- low-density a-InGaZnO4 (ρ = 4.75 g/cm³), In atom (with a share of the trapped electrons; neighbours O at 2.14, 2.30 and 2.44 Å; nearest metal Zn at 3.24 Å; 3.88 Å from the defect) at interstitial H (charge -1; as a hydroxyl; nearest metals Ga at 2.3 Å, Zn at 2.5 Å, Ga at 2.7 Å, Ga at 2.8 Å and Zn at 3.0 Å): HSE06 on r2SCAN geometries (remark: such values missed their lab check, which had only other elements; a learned potential made the glass; it may ionize in a larger cell; metals trap two of the electrons, and in HSE06 such forms are almost never as stable as charge +1; includes a lasting rearrangement of the glass) quadrupole coupling C_Q of ¹¹⁵In -303 MHz, field-gradient asymmetry η 0.70